Compound, Symmetry, System, Theory, Remark, Formation energy per atom [eV per atom], observed
TaW5, "C2/m, no. 12", -, PBEsol, -, -0.1, -
SrNi2Ga2, P4/nmm, -, HSE06, doubtful: it includes the strain energy of another functional's geometry, -0.4, -
ordered Hf2.5Zr0.5ZnP, "Cm, no. 8", -, GAM, doubtful: it relaxed to a cell whose proportions differ from the given one's by over 8%, -0.3, -
Ge3La2Zn6, "P-62m, no. 189", -, MACE-MPA-0 (machine-learned potential), -, -0.5, -
strontium pyroniobate (Sr2Nb2O7), "C2/m, no. 12", -, rMS-RPBEl, doubtful: it includes the strain energy of another functional's geometry, -2.8, -
ordered PbS0.25Se0.75, "Pmm2, no. 25", -, HSE06, doubtful: it includes the strain energy of another functional's geometry, -0.6, -
Nb2Se3, "P3m1, no. 156", "nanosheet, 1 layer", LDA, doubtful: it includes the strain energy of another functional's geometry, -0.8, -
Ag2CaLi2P2, "R-3m, no. 166", -, MS-B86bl, doubtful: it includes the strain energy of another functional's geometry, -0.6, -
La4PbGeI4, C2/m, -, rev-vdW-DF2, -, -1.4, -
Au5Y3, "P-62m, no. 189", -, r²SCAN+SOC, doubtful: it includes the strain energy of another functional's geometry, -0.9, -
Mn2Co21B6, Fm-3m, -, r2SCAN, -, -0.1, -
PdPtNi6B4, Amm2, -, HSE06, doubtful: it includes the strain energy of another functional's geometry, -0.2, -
Au5CaGaGe, "Imm2, no. 44", -, r²SCAN-L, doubtful: it includes the strain energy of another functional's geometry, -0.3, -
ScTi2Zn6, P6/mmm, -, r²SCAN+rVV10, -, -0.3, -
Ag3Sb, P63/mmc, -, r²SCAN+rVV10, -, 0.0, Ag3Sb (phase not stated): formation enthalpy -23 kJ/mol (298 K)
Ba2S2Se3Si, "Cm, no. 8", -, AM05, doubtful: it includes the strain energy of another functional's geometry, -1.2, -
Ag7Cu2, "P-31m, no. 162", -, r2SCAN, -, 0.1, -
Sr6Te2SeI6, C2/m, -, r²SCAN+D3(BJ), -, -2.2, -
Pd3V2, "I4/mmm, no. 139", -, PBEsol, -, -0.3, -
MgCd3O4, Cmmm, -, LDA, doubtful: it includes the strain energy of another functional's geometry, -1.5, -
Ga3Al2N2P3, Cm, -, r2SCAN, -, -0.6, -
CuAg3Cd2I8, C2, -, PBEsol, -, -0.5, -
Co2Si, Pnma, -, HSE06, doubtful: it includes the strain energy of another functional's geometry, -0.2, "formation enthalpy -27.6 kcal/mol (298 K, listed as formation energy)"
As3Sc4Se, "Pm-3m, no. 221", -, LDA, -, -1.6, -
Ag2HgSe4Si, "Pmn21, no. 31", -, r2SCAN, doubtful: it includes the strain energy of another functional's geometry, -0.3, -
CaF6In, "Fm-3m, no. 225", -, r²SCAN+D3(BJ), -, -2.8, -
CuIr3Zn4, "I4/mmm, no. 139", -, SOGGA, doubtful: it includes the strain energy of another functional's geometry, -0.1, -
SSe3SnTi, "Cm, no. 8", -, optB88-vdW, doubtful: it includes the strain energy of another functional's geometry, -0.8, -
Cd3S2Se2Te2Zn3, "Pm, no. 6", -, PET-OMAD-S (machine-learned potential), -, -0.5, -
Po3Ra, "P4/mbm, no. 127", -, PET-MAD-S 1.6 (machine-learned potential), -, -0.9, -
ordered Hg0.5Zn0.5Se0.125S0.125Te0.75, "P1, no. 1", -, PBEsol+D3(BJ), doubtful: it includes the strain energy of another functional's geometry, -0.2, -
ordered LaTe0.5Se0.25S0.25, "P2/m, no. 10", -, AM05, doubtful: it includes the strain energy of another functional's geometry, -1.8, -